Computed values

formula  symmetry  system  method  remark  result
U2Co2Sn(100) surface  P4/mbm  3.6-Å-thick slab  LDA  doubtful: the run may have ended in a false, metastable or unconverged electronic or spin state  density of states within about 0.2 eV of the Fermi energy 4.118 states/eV per atom; largest atomic spin magnetic moment 0.000 μ_B
Zn3S2Te  P3m1  (11-20) surface, 4.0 Å film  r2SCAN  -  conduction band minimum below the vacuum level 2.87 eV
WAl  Fd-3m  -  HSE06  -  theoretical E_gap 0.00 eV
LaZnSi  I-4m2  neutral La interstitial, 30-atom cell, from the pure elements  r2SCAN  -  E_f 3.09 eV
MgY2Sc  P4mm  neutral Y-site vacancy (next to 4 Sc and 8 Y), 32-atom host supercell  PBEsol  -  density of states within about 0.4 eV of the Fermi energy 1.415 states/eV per atom
Al2Ti2GeO9  C2/m  substitutional S impurity at the O site (site 3 of 7), substituted fraction x = 1/18  r2SCAN+D3(BJ)  -  theoretical largest Eg near the Fermi energy 0.612 eV; theoretical energy gap between occupied and unoccupied states 0.612 eV
NbW2(010) surface  Cmmm  13.5-Å-thick slab  r2SCAN+SOC  -  work function 4.64 eV
CrAsSe  P213  -  MACE-MPA-0 (machine-learned potential)  -  polycrystalline shear modulus in the Voigt-Reuss-Hill approximation 40.11 GPa; VRH-averaged elastic modulus E 98.88 GPa; elastic constant C11 136.2 GPa; elastic constant C12 24.32 GPa; elastic constant C44 32.03 GPa; Poisson's ratio (Voigt–Reuss–Hill average) 0.233
MgCd2Zn3Te6  Pm  neutral Te-site vacancy (site 2 of 6), supercell size: 24 atoms, reference: pure elements  rMS-RPBEl  doubtful: it includes the strain energy of another functional's geometry  E_f 2.85 eV
PtSe2Br2  -  neutral Br-site vacancy in a sheet, 20-atom host supercell  r2SCAN  doubtful  ionization potential (IP) 6.39 eV
WTi2C2Si  P3m1  Mn substituting for Ti (site 3 of 4), 1 in 16  MACE-MPA-0 (machine-learned potential)  -  substitution energy E_sub 1.34 eV
β-YF3-type GdF3(010) surface  -  7.0-Å-thick slab  HSE06  -  conduction band minimum below the vacuum level 1.63 eV
Mo2RhPt  P4/mmm  -  PBEsol  -  density of states within about 0.4 eV of the Fermi energy 0.741 states/eV per atom
Cs4Au2AsBi  Amm2  substitutional Ge impurity at the Bi site, substituted fraction x = 1/4  PBEsol  doubtful  theoretical largest Eg near the Fermi energy 0.419 eV
CaMnIrO4  P2/m  -  vdW-DF-cx  -  density of states within about 0.4 eV of the Fermi energy 0.267 states/eV per atom; electron spin polarization in an energy window around EF 83.48 %; largest atomic spin magnetic moment 3.571 μ_B
Ca4In2O  I41/amd  substitutional Sr impurity at the Ca site (13-fold site), substituted fraction x = 1/16  PBEsol  -  substitution energy E_sub 0.35 eV
ordered Ga0.7Al0.3  P-1  neutral Ga-site vacancy (site 2 of 4), gallium-rich, 30 atoms/cell  PET-MAD-S 1.6 (machine-learned potential)  -  E_f -0.08 eV
Rb2CdPb  Cmcm  -  TPSS  doubtful: it includes the strain energy of another functional's geometry  formation enthalpy -0.11 eV/atom
Fe5NiB6  Amm2  neutral Fe vacancy (site 2 of 3), 36-atom cell  PBEsol  -  density of states within about 0.4 eV of the Fermi energy 0.691 states/eV per atom; electron spin polarization in an energy window around EF -37.49 %; net spin magnetisation per cell 10.68 μ_B; largest atomic spin magnetic moment 1.070 μ_B
Hf2Pt2InSb  Fdd2  -  r2SCAN  -  cell length a 8.969 Å; cell length b 8.969 Å; unit-cell parameter c 12.73 Å
HfPt2S6  R-3  -  LDA  -  orientationally averaged effective hole mass (harmonic average) 1.039 m_e
AuCu2Zn  -  thin film exposing the (100) face, slab thickness of about 8 Å  HSE06  -  theoretical E_gap 0.00 eV
TaCoAl  P-62m  -  r2SCAN  -  density of states within about 0.4 eV of the Fermi energy 0.565 states/eV per atom
CuB2C8N8  C2/m  nanosheet, 2L  r2SCAN+D3(BJ)-ATM  -  ionization potential (IP) 9.20 eV